formula, space group, theory, "E_mix (ref. K₄Na₂PSb and K₄Na₂PBi, both P6̄m2) [meV/atom]"
K₈Na₄P₂BiSb, Imm2, r2SCAN meta-GGA, 0.159